GeSi in P-4m2, tetragonal (under biaxial strain of +0.5% in the (100) plane) was studied in B3LYP, where its calculated band gap equals 1.64 eV. Experiment gives Si0.5Ge0.5 (alloy, amorphous) an optical gap of 1.43 eV (film, hydrogenated a-Si,Ge:H, about 50 at.% Ge, magnetron sputtered, Tauc plot).
AuNiSn in I4/mmm, tetragonal was studied in OFR2, where its density of states within about 0.2 eV of the Fermi level equals 0.671 states/eV per atom.
Within LDA (VWN), PtPd5 in C2/m is found to have a calculated band gap of 0.00 eV.
Ag6HgGa in P4/mmm was studied in PET-MAD-S 1.6 (machine-learned potential), where its volume equals 17.7 Å³ per atom.
Within SevenNet-l3i5 (machine-learned potential), Cd5CuO6 in P31m is found to have a lowest optical phonon at the zone centre (negative if imaginary) of 55.21 cm⁻¹.
C6Cl2N4S2 in P21/c, monoclinic (at 2 gigapascals) was studied in rVV10, where its mean electron mass equals 1.46 electron masses.
Within r2SCAN+D3(BJ), CuFSeSr in P4/nmm, tetragonal is found to have a hole mass (harmonic mean over directions) of 0.765 m_e.
BaBiO6PbSn in F-43m, cubic was studied in MACE-MPA-0 (machine-learned potential), where its lowest optical phonon at the zone centre (negative if imaginary) equals -184.5 cm⁻¹.
Within r2SCAN+D3(BJ), C2N2S3 in Pnma, orthorhombic is found to have a lowest optical phonon at the zone centre (negative if imaginary) of 45.56 cm⁻¹.
Within GLLB-SC, BeMg2SeTe2 in Imm2, orthorhombic (under biaxial strain of -1.2% in the (010) plane) is found to have a calculated band gap of 3.07 eV.
Be3Zn3Se5Te in P3m1 was studied in PBEsol, where its mean electron mass equals 0.16 electron masses.
Within HISS+SOC, AgGaSTe in Ima2, orthorhombic (at 4.5 gigapascals) is found to have a calculated smallest direct gap of 1.649 eV and a hole mass (harmonic mean over directions) of 0.623 m_e.